Computed values

| crystal | case | theory | remark | result |
|---|---|---|---|---|
| bare (100) face of TiN | tetrakis(dimethylamido)hafnium adsorbed on a full inhibitor layer of butanethiol (bound by BuSH → C4H9S* + ½ H2; 5.6 per nm²), less one molecule per cell,, A = 1.78 nm² per cell | r2SCAN+rVV10 | its electronic state is in doubt; the reference layer relaxed to a lower form | d(N_mol···H_inh), shortest 2.58 Å; vertical distance of the precursor's Hf above the undisturbed layer's highest heavy atom 3.2 Å; Bader net charge of the adsorbate 0.02 e |
| amorphous Ta2O5 with 4.7 OH per nm² | tetrakis(dimethylamido)hafnium adsorbed on a full inhibitor layer of aniline (bound by aniline + OH* → C6H6N* + H2O; 3.9 per nm²), less one molecule per cell,, 1.27 nm² cell | r2SCAN+rVV10 | one patch of a glass that a learned potential made; the slab has a lower form | d(N_mol···H_inh), shortest 2.49 Å; vertical distance of the precursor's Hf above the undisturbed layer's highest heavy atom 2.2 Å; Bader net charge of the adsorbate 0.00 e |
| non-crystalline Si$_{3}$N$_{4}$ with 4.3 surface NH$_{2}$ and 4.3 surface NH per square nanometer | tetrakis(dimethylamido)hafnium adsorbed on a full inhibitor layer of butyltrihydroxysilane (bound by Si(nBu)(OH)3 + NH2* → SiC4H11O3* + NH3; 3.4 per nm²), less one molecule per cell,, A = 1.16 nm² per cell | r2SCAN+rVV10 | one patch of a glass that a learned potential made; the reference layer relaxed to a lower form; the slab has a lower form | d(N_mol···H_inh), shortest 1.77 Å; vertical distance of the precursor's Hf above the undisturbed layer's highest heavy atom -0.8 Å; Bader net charge of the adsorbate 0.08 e |
| pristine Ru(0001) | tetrakis(dimethylamido)hafnium adsorbed on a full inhibitor layer of benzotriazole (bound by benzotriazole → C6H5N3*; 1.9 per nm²), A = 1.57 nm² per cell | r2SCAN+rVV10 | - | d(N_mol···H_inh), shortest 2.12 Å; shortest N–Ru distance between the molecule and the surface (N in the molecule, Ru in the surface) 2.18 Å; d(Hf_mol···N_inh), shortest 2.31 Å; vertical distance of the precursor's Hf above the undisturbed layer's highest heavy atom 0.2 Å; Bader net charge of the adsorbate 0.15 e |
| amorphous HfO2 with 6.7 OH per nm² | tetrakis(ethylmethylamido)hafnium adsorbed on a full inhibitor layer of butanethiol (bound by BuSH + OH* → C4H9S* + H2O; 3.3 per nm²), 1.19 nm² cell | r2SCAN+rVV10 | one patch of a glass that a learned potential made | d(N_mol···H_inh), shortest 2.48 Å; vertical distance of the precursor's Hf above the undisturbed layer's highest heavy atom 1.8 Å; Bader net charge of the adsorbate 0.01 e |
| amorphous SiO2 with 4.1 OH per nm² | Hf(NO3)4 adsorbed on a full inhibitor layer of (dimethylamino)trimethylsilane (bound by SiMe3(NMe2) + H* → SiC3H9* + C2H7N; 2.8 per nm²), 1.45 nm² cell | r2SCAN+rVV10 | one patch of a glass that a learned potential made; the slab has a lower form | d(N_mol···H_inh), shortest 2.60 Å; vertical distance of the precursor's Hf above the undisturbed layer's highest heavy atom 1.3 Å; Bader net charge of the adsorbate -0.05 e |
| a-Al$_{2}$O$_{3}$ (7.2 OH/nm²) | tetrakis(dimethylamido)hafnium adsorbed on a full inhibitor layer of (dimethylamino)trimethylsilane (bound by SiMe3(NMe2) + H* → SiC3H9* + C2H7N; 2.7 per nm²), A = 1.11 nm² per cell | r2SCAN+rVV10 | one patch of a glass that a learned potential made; the slab has a lower form | d(N_mol···H_inh), shortest 2.56 Å; vertical distance of the precursor's Hf above the undisturbed layer's highest heavy atom 2.2 Å; Bader net charge of the adsorbate 0.01 e |